Simulation summary

We ran r²SCAN on MgBi2O6 [P-31m] and found that its formation energy per atom is -1.31 eV/atom.

We ran SevenNet-0 (machine-learned potential) on FeCo4 [I4/m] (remark: without LO-TO splitting) and found that its ω_max(Γ) is 182 1/cm.

We ran PBEsol+DMFT on NiAu [P4/nmm] (at p = 4 GPa) and found that its largest long-lived d-shell local moment in the paramagnetic state is 0.383 μ_B, its largest instantaneous d-shell magnetic moment is 1.026 μ_B and its quasi-particle mass in units of the bare band mass is 2.577.

When V6PtIn [Pm-3] is calculated with MACE-MPA-0 (machine-learned potential), the aggregate compressional wave velocity V_P is 5.248 km/s, the shear sound speed (polycrystalline) is 2.623 km/s and the Debye temperature Θ_D from the average sound velocity is 358.1 K.